DFT results

GGA-PBEsol gives NbWO4 [Cmmm] (+6.75% shear strain between [001] and [100]) a calculated band gap of 0.00 eV.
GGA-PBE gives In7GaAs8 [Pm] a calculated band gap of 0.00 eV.
GGA-PBEsol gives Ag2SeBr6 [Fm-3m] a calculated band gap of 0.73 eV.
revPBE predicts that Ga7P4As3 [Cm] has a calculated band gap of 1.37 eV.
GGA-PBE predicts that In3GaP2As2 [Cm] (+1.6% biaxial strain in the (010) plane, other dimensions held) has a calculated band gap of 0.00 eV.
DFT-LDA gives W4S5Se3 [Cm] (Cm order with 40% unlike pairs) a calculated band gap of 0.87 eV.
GW (G0W0@PBE) predicts that PbTiO3 [Amm2] has a calculated band gap of 3.94 eV.
DFT-LDA predicts that 3R-WS2 [R3m] (+2% biaxial strain in the (10-10) plane, other dimensions held) has a calculated band gap of 0.93 eV. In experiments on unstrained WS2 (3R, R3m), the optical gap is 2.07 eV.
HSE06 hybrid DFT predicts that Pb2BiTaO6 [Amm2] has a calculated band gap of 2.54 eV.
GGA-PBE gives Mo3InSe3 [P6_3/m] (-2% biaxial strain in the (0001) plane) a calculated band gap of 0.00 eV. Measurements on unstrained Mo3InSe3 (P63/m) find a band gap of 0 eV (a metal, no gap).
GGA-PBEsol gives K2ClBr [R-3m] (-1% biaxial strain in the (0001) plane) a calculated band gap of 4.53 eV.
HSE06@PBE gives CsRbMg2F6 [P-6m2] a calculated band gap of 8.55 eV.
SCAN predicts that In3GaSe4 [Pm] has a calculated band gap of 0.71 eV.
DFT-LDA predicts that Ge3Si3N8 [Pm] has a calculated band gap of 3.56 eV.
GGA-PBE predicts that TiSiC2 [P3m1] (at 6 GPa) has a calculated band gap of 1.17 eV.
rev-vdW-DF2 predicts that NaLuBiI [P4/mmm] has a calculated band gap of 0.00 eV.